{"formula": "Cd2Zn3Se5", "sg": "R3m", "xc": "HSE06", "calculated band-gap energy [eV]": 1.7}
{"formula": "Bi6Se2S4Te3", "sg": "Cm", "xc": "HSE06+D3", "calculated band-gap energy [eV]": 1.7}
{"formula": "MgHgBeS3", "sg": "P3m1", "case": "(11-20) facet, 7.7 Å film", "xc": "HSE06@PBE", "calculated band-gap energy [eV]": 2.9}
{"formula": "rubidium monouranate", "sg": "I4/mmm", "case": "(100) facet, 6.5 Å film", "xc": "TASK", "calculated band-gap energy [eV]": 0.3}
{"formula": "ScGeO", "case": "(100)-oriented slab, about 7 Å thick (on the ordered crystal's own axes), with La for the outermost Sc", "xc": "HISS", "calculated band-gap energy [eV]": 0.0}
{"formula": "Ga5PAs3Sb", "sg": "Imm2", "case": "(010) facet, 6.1 Å film", "xc": "HSE03", "calculated band-gap energy [eV]": 0.3}
{"formula": "PdAuSn", "sg": "I4mm", "xc": "HSE12s", "calculated band-gap energy [eV]": 0.0}
{"formula": "chalcopyrite zinc tin nitride", "sg": "I-42d", "case": "(110) facet, 5.0 Å film", "xc": "HSE12", "calculated band-gap energy [eV]": 1.8}
{"formula": "La8Sb3As2S3", "sg": "C2/m", "xc": "GGA-PBEsol", "calculated band-gap energy [eV]": 0.0}
{"formula": "BaCu8P4", "sg": "P-1", "case": "(100) facet, 15.1 Å film", "xc": "HISS", "calculated band-gap energy [eV]": 0.0}
{"formula": "CaPt3Si", "sg": "I4mm", "case": "(100) facet, 6.0 Å film", "xc": "HSE06", "calculated band-gap energy [eV]": 0.0}
{"formula": "HfZr4N", "sg": "P-1", "xc": "HSE03", "calculated band-gap energy [eV]": 0.0}